Simulation summary

Formula; Case; Theory; Remark; Result
reaction Al(N(CH3)2)(CH3)* → Al(CH3)* + N(CH3)2* on W(110); -; rev-vdW-DF2; this method puts whole depositions too far uphill; ΔE of reaction with adsorbates at infinite separation -0.23 eV
dissociation of adsorbed SiH2F into SiH2* and F* on Si-terminated Mo3Si(110); -; optB88-vdW//rev-vdW-DF2; not checked against measurements; ΔE of reaction with adsorbates at infinite separation 0.06 eV
H transfer from N2H4* to iPr-amd* to form HiPr-amd* and NH2NH* on Cu(111); HiPr-amd: N,N'-diisopropylacetamidine, iPr-amd: N,N'-diisopropylacetamidinate; optB88-vdW//rev-vdW-DF2; not checked against measurements; ΔE of reaction with adsorbates at infinite separation -0.11 eV
the reaction BH3* + Cl* → BH2* + HCl* on Rh(111); -; r²SCAN+rVV10//rev-vdW-DF2; "not checked against measurements; the slab's lower magnetic state isn't used"; ΔE of reaction with adsorbates at infinite separation 1.62 eV
cyclo[CH(SiH)CHCHCHCH]* → Cp* + SiH* on Ni-terminated δ-Ni2Si(100) (* = adsorbed, axes b < a < c); -; rev-vdW-DF2; not checked against measurements; ΔE of reaction with adsorbates at infinite separation 0.18 eV
dissociation of adsorbed SiH3Cl into SiH3* and Cl* on Si-terminated NiSi2(111); -; optB88-vdW//rev-vdW-DF2; not checked against measurements; ΔE of reaction with adsorbates at infinite separation -0.88 eV
the reaction Ni(iPr-amd)* → Ni* + iPr-amd* on Ni/Si-terminated NiSi(111); iPr-amd: N,N'-diisopropylacetamidinate; optB88-vdW//rev-vdW-DF2; this method puts whole depositions too far uphill; ΔE of reaction with adsorbates at infinite separation -0.05 eV
H-covered Ge(001)-2×1, strained by −3.0% in its plane; "reaction H* + H* → H2(g) (recombinative desorption; both atoms leave one Ge atom) with both atoms from the first of two neighbouring top atoms that aren't dimerised (GeH-H and GeH-H), surface supercell of 2.41 nm²"; HSE06-D3(BJ)//r²SCAN+rVV10; not checked against measurements; "energy change of reaction, final state = separated products 0.89 eV; ΔE_rxn (adsorbed products, before desorption) 1.01 eV"
amorphous SiO2 with 4.1×10¹⁴ OH/cm²; "reaction O-[C4H12NSi]* + Ru(EtCp)2 → O-Ru(EtCp)* + [C4H12NSi]EtCp (Ru(EtCp)2 = bis(ethylcyclopentadienyl)ruthenium) at a full inhibitor layer of bis(dimethylamino)dimethylsilane (bound by SiMe2(NMe2)2 + H* → SiC4H12N* + C2H7N; 2.1 per nm²), less one molecule per cell,, supercell area of 1.45 nm²"; r²SCAN+rVV10; "not checked against measurements; one patch of a glass that a learned potential made; the reference layer relaxed to a lower form; the slab has a lower form"; "reaction energy from the separated reactants to the adsorbed products 2.33 eV; ΔE, separated reactants → separated products 3.48 eV"
the reaction C2H2* → CHC* + H* on Al/Ni-terminated NiAl(110) precovered with 12.8 Al per nm²; 0.94 nm² cell; r²SCAN+rVV10//rev-vdW-DF2; "not checked against measurements; an adsorbed state may be short-lived"; ΔE of reaction with adsorbates at infinite separation 0.97 eV
Si(CH3)2(OC(CH3)(CHC(CH3)(O)))* dissociation to CH3* + Si(CH3)(OC(CH3)(CHC(CH3)(O)))* on the (110) facet of molybdenum; -; rev-vdW-DF2; not checked against measurements; ΔE of reaction with adsorbates at infinite separation -0.39 eV
H-terminated Si(001)-(2×1) with nonrebonded SB steps; reaction H* + H* → H2(g) (recombinative desorption) at two neighbouring atoms of a step's edge (Si-H and Ge-H), surface supercell of 4.73 nm²; HSE06-D3(BJ)//r²SCAN+rVV10; "not checked against measurements; a state with two lone dangling bonds may have a lower, spin-polarized form"; ΔE_rxn (adsorbed products, before desorption) 2.16 eV